{"formula": "CH3CH(CH2)CH3 adsorbed on Al/Sc-terminated Al3Sc(111)", "case": "1.16 nm² surface supercell", "xc": "r2SCAN+rVV10//rev-vdW-DF2", "remark": "not checked against measurements", "ΔE_f per adsorbate at 0.9 nm^-2 vs. CH4(g) and H2(g), mean [eV]": 2.32, "ΔE_f per adsorbate at 1.7 nm^-2 vs. CH4(g) and H2(g), mean [eV]": 2.32, "ΔE_f per adsorbate at 2.6 nm^-2 vs. CH4(g) and H2(g), mean [eV]": 2.32, "ΔE_f per adsorbate at 3.4 nm^-2 vs. CH4(g) and H2(g), mean [eV]": 2.29, "ΔE_f per adsorbate at 4.3 nm^-2 vs. CH4(g) and H2(g), mean [eV]": 2.51, "ΔE_f per adsorbate at 5.2 nm^-2 vs. CH4(g) and H2(g), mean [eV]": 2.75}
{"formula": "TiN (100), bare", "case": "reaction MoO2Br2 → MoO2Br* + Br* at a full inhibitor layer of acetylacetone (enol) (bound by Hacac → C5H7O2* + ½ H2; 3.4 per nm²), 1.78 nm² surface unit cell", "xc": "r2SCAN+rVV10", "remark": "not checked against measurements", "adsorbed-product state energy with respect to the isolated reactants [eV]": -0.82}
{"formula": "gas-phase reaction Bi(OH) → Bi + OH", "xc": "ωB97M-V//PBE0-D3(BJ)", "remark": "not checked against measurements", "bond strength as the dissociation enthalpy at T = 298 K [kJ/mol]": 264.4, "reaction Gibbs energy, Δ_rG, at T = 298 K and p = 1 bar [kJ/mol]": 235, "reaction Gibbs energy, Δ_rG, at T = 500 K and p = 1 bar [kJ/mol]": 214, "reaction Gibbs energy, Δ_rG, at T = 700 K and p = 1 bar [kJ/mol]": 194}
{"formula": "gas-phase reaction Si(CH3)3(N(C(CH3)(NCH(CH3)2))(CH(CH3)2)) → Si(CH3)3(N(C(CH3)(NH))(CH(CH3)2)) + CH3CHCH2", "xc": "r2SCAN+rVV10//PBE0-D3(BJ)", "remark": "the same calculation in ωB97M-V missed its lab check on main-group barriers", "activation enthalpy of an individual reaction step at 298 K [kJ/mol]": 250.1}
{"formula": "amorphous In-Ga-Zn-O (In:Ga:Zn = 2:1:1)", "case": "Ga atom (bonded to 4 O; 3.90 Å from the defect) at interstitial H (charge +1; as a hydroxyl; nearest metals Ga at 2.5 Å, In at 2.7 Å, In at 3.0 Å, In at 3.3 Å and Zn at 3.5 Å)", "xc": "r²SCAN", "remark": "such values missed their lab check; a learned potential made the glass; the sign means little, as η is near 1", "C_Q(⁷¹Ga) [MHz]": -13.1, "quadrupolar asymmetry parameter η_Q": 0.99}
{"formula": "Cl–Ge(111) (one Ge–Cl bond per top-layer atom)", "case": "surface Ge atom (bonded to 4 Ge; 2.9 Å below the surface's top heavy atom; one of 9 alike)", "xc": "r2SCAN+rVV10", "shortest Ge-Ge bond distance [angstrom]": 2.44, "longest Ge–Ge bond [angstrom]": 2.45}
{"formula": "isolated Ru adatom on W(110) with 25% Ge in the top layer", "xc": "r2SCAN+rVV10", "remark": "not checked against measurements; the added element's arrangement is assumed", "lowest hopping diffusion barrier [eV]": 0.835, "activation energy for adatom exchange with a surface atom [eV]": 0.213}
{"formula": "thermal ALD of Ru on Ru(0001) from Ru(CH2CHCH2)2(cod), then O2, then NH3", "case": "doses: 10 Pa for 2 s then 100 Pa for 10 s then 100 Pa for 10 s, with 5 s purges, cod: 1,5-cyclooctadiene", "xc": "a mean-field microkinetic model on rev-vdW-DF2 (worse than guessing on published processes)", "remark": "this model missed its lab check; the model has no sink for the precursor's carbon, so any that stays limits growth; self-limited growth", "net Ru gain per ALD cycle at a substrate temperature of 400 °C [atoms/nm²]": 1.4}
{"formula": "O vacancy with added NH near the a-HfO2/a-InGa3Zn2O8 interface", "case": "d_int = 0.7 Å (in a-InGa3Zn2O8, from interface #1)", "xc": "HSE06", "remark": "one site in one model; a nearby site is lower; a lower state of another sort isn't counted; a lower structure may be missing; the passivant doesn't stay bonded at the defect; includes a wider rearrangement of the stack; not checked against measurements", "ΔE_pass vs. gas-phase N2 and H2 molecules, negative if exothermic, E_F at the mid-gap of a-InGa3Zn2O8 [eV]": -0.32, "passivation reaction energy using NH3 as the source and giving off H2 (negative for exothermic), with E_F at mid-gap of amorphous InGa3Zn2O8 [eV]": 0.79}
{"formula": "Σ21 (4-21)[11-2] symmetric tilt grain boundary in diamond-cubic C", "xc": "r²SCAN", "r_min(C–C) [angstrom]": 1.46}
{"formula": "reaction CH2* + O* → CH* + OH* on the Co(0001) surface", "xc": "harmonic transition-state theory on rev-vdW-DF2", "remark": "this method missed its lab check on barriers", "log10 of the site-normalized forward rate constant in s⁻¹ at unit coverages, 200 °C": 2.4, "log10 of the site-normalized forward rate constant in s⁻¹ at unit coverages, 300 °C": 4.3, "log10 of the site-normalized forward rate constant in s⁻¹ at unit coverages, 400 °C": 5.6, "log10 of the reverse reaction rate per site in s⁻¹ at unit coverages and 300 °C": 4.0}
{"formula": "dipolar dissociation (DD) channel e⁻ + RhO(OH)2 → O⁻ + [Rh(OH)2]⁺ + e⁻ (gas phase)", "xc": "B2GP-PLYP-D3(BJ)//ωB97X-D3(BJ)", "remark": "not checked against measurements; a ground state's spin is unsure", "thermodynamic threshold (T = 0 K) [eV]": 11.82}